Computed values

| crystal | method | remark | result |
|---|---|---|---|
| orthorhombic FeB (210) on a tetragonal ZrSiS (001) substrate | r²SCAN+rVV10 | - | ideal work of separation 0.78 J/m2; shortest interfacial contact distance 2.25 angstrom; interfacial contact potential 0.26 eV |
| α-Ta (110) on a δ-Ni2Si (101) substrate | r²SCAN+rVV10 | - | ideal work of separation 4.94 J/m2; shortest interfacial contact distance 2.38 angstrom; interfacial contact potential -0.06 eV |
| ferroelectric orthorhombic ZrO2 (110) on a cubic PbSe (110) substrate | r²SCAN+rVV10 | - | ideal work of separation 0.80 J/m2; shortest interfacial contact distance 2.34 angstrom; potential step due to the interface dipole -0.51 eV |
| cubic Laves phase ScNi2 (100) on an anti-Ruddlesden-Popper Ca4P2O (001) substrate | r²SCAN+rVV10 | this method failed a lab check: work of separation | ideal work of separation 1.89 J/m2 |
| Pm-3m YZn(110) on R-3m Sr2NBr(10-14) | r²SCAN+rVV10 | this method failed a lab check: work of separation | ideal work of separation 0.88 J/m2 |
| rhombohedral Y6WO12 (11-20) on a cubic K2O (111) substrate | r²SCAN+rVV10 | - | ideal work of separation 1.18 J/m2; shortest interfacial contact distance 2.13 angstrom; potential step due to the interface dipole 0.51 eV |
| Pnma Pt3Ge2(100) on Pnma ThSe2(001) | r²SCAN+rVV10 | this method failed a lab check: work of separation | ideal work of separation 1.74 J/m2 |
| C2/m TaSb2(001) on P21/c HfO2(11-1) | r²SCAN+rVV10 | this method failed a lab check: work of separation | ideal work of separation 1.53 J/m2 |
| Fm-3m PbTe(110) on Pm-3m CsCl(110) | r²SCAN+rVV10 | - | ideal work of separation 0.26 J/m2; shortest interfacial contact distance 3.04 angstrom; potential step due to the interface dipole 0.91 eV |
| antifluorite Ir2P (100) on a hexagonal WN (10-12) substrate | r²SCAN+rVV10 | - | ideal work of separation 6.32 J/m2; shortest interfacial contact distance 2.59 angstrom; interfacial contact potential 0.74 eV |
| rhombohedral Ti2O3 (01-12) on a rutile IrO2 (100) substrate | r²SCAN+rVV10 | - | ideal work of separation 3.07 J/m2; shortest interfacial contact distance 1.81 angstrom; interfacial contact potential -3.23 eV |
| Mo (110) coating on TaN-terminated ε-Fe2N-structured Ta2N (11−21) | r²SCAN+rVV10 | - | ideal work of separation 4.62 J/m2; W_ad (capped at 2γ_metal) 4.62 J/m2; contact angle (CA) 68 °; interfacial separation 2.31 angstrom |
| monoclinic In2Ge2O7 (110) on a trigonal Te (10-10) substrate | r²SCAN+rVV10 | - | ideal work of separation 0.34 J/m2; shortest interfacial contact distance 2.60 angstrom; potential step due to the interface dipole 0.64 eV |
| tetragonal HgCdTe2 (001) [zincblende (100)] on a cubic ZnSe2 (100) substrate | r²SCAN+rVV10 | - | ideal work of separation 0.41 J/m2; shortest interfacial contact distance 3.37 angstrom; potential step due to the interface dipole -0.20 eV |
| tetragonal AlGaAs2 (100) [zincblende (110)] on a rhombohedral CaPdF6 (01-12) substrate | r²SCAN+rVV10 | - | ideal work of separation 3.39 J/m2; shortest interfacial contact distance 1.66 angstrom; potential step due to the interface dipole -1.70 eV |
| cubic AlAs (110) on a monoclinic Ba3As14 (010) substrate | r²SCAN+rVV10 | - | ideal work of separation 0.52 J/m2; shortest interfacial contact distance 2.42 angstrom; potential step due to the interface dipole -0.10 eV |